Calculated properties

Task: estimate the PBEsol result for Li5AsO (space group #216).
Answer: mass density 1.990 g/cm³, mean nearest-neighbour distance 2.074 Å, unit cell dimension a 7.485 Å and ⟨d⟩ from the As site to its 16 NNs 3.132 Å

Task: estimate the PBE result for ZnTe ((001) in-plane biaxial strain of +0.75%).
Answer: ΔE vs. the undeformed cell 0.617 meV atom⁻¹ and direction-averaged in-plane stress σip (positive for tension) 0.469 GPa

Q: What does PBE give for Co3Ni3Cd2C2 (space group #47)?
A: The density of states N(E) averaged over approximately EF ± 0.2 eV is 0.665 states/eV per atom.

Task: estimate the PBE result for TiOF2 (space group #123) (at 1.5 gigapascals).
Answer: calculated Eg^dir 2.189 eV

Task: estimate the r²SCAN result for InGaPSb (space group #17) (remark: doubtful: the gap is so narrow that the bands may be crossed or inverted).
Answer: calculated E_gap 0.13 eV

Q: What does r²SCAN give for TaNb3N4 (space group #166) (at 1.5 gigapascals)?
A: The unit cell dimension a is 3.105 Å, the cell parameter along the c axis is 30.65 Å, the mass density is 10.04 g/cm³ and the mean nearest-neighbour distance is 2.190 Å.

Task: estimate the AM05 result for K2NiF4-type K2CoF4.
Answer: density of states N(E) averaged over approximately EF ± 0.2 eV 0.703 states/eV per atom, spin polarisation of the electronic states near the Fermi level -99.98 % and maximum atom-resolved spin moment 2.665 Bohr magnetons

Task: estimate the PBE result for ZnSnO3 (space group #155) (at 5 gigapascals).
Answer: average volume per atom 11.7 Å^3/atom